HfTiCu intermetallic in #129 | RPA@r²SCAN | enthalpy of formation: -0.1 eV atom⁻¹
lead calcium tin oxide PbCaSn2O6 in #123 | PBEsol | lowest zone-center optical phonon frequency (negative if imaginary): -205.5 1/cm | direction-averaged optical dielectric constant: 5.136 | static refractive index n(0) averaged over directions: 2.266
Ti2MoNi in Fm-3m | LDA (remark: doubtful: it includes the strain energy of another functional's geometry) | enthalpy of formation: -0.3 eV atom⁻¹
Cd2Zn2SeTe3 in #38 | HSE06 | energy relative to the Fmm2 ordering: 6.996 meV/atom
cesium nickel rhodium chloride CsNiRhCl6 in #162 | rev-vdW-DF2 | volume per atom: 28 Å³/atom
yttrium carbide YC in #63 | optB88-vdW | calculated energy band gap: 0.0 eV
Fe7Co5MnNi intermetallic in #99 | PBEsol | D_calc: 8.662 g/cm3 | nearest-neighbor distance averaged over all atoms: 2.417 angstrom | unit-cell edge length a: 2.800 angstrom | c: 19.54 angstrom | average distance from the Mn site to its 12 nearest neighbors: 2.542 angstrom
YbBi2O4I in P4/mmm | PBEsol | incompressibility: 57 GPa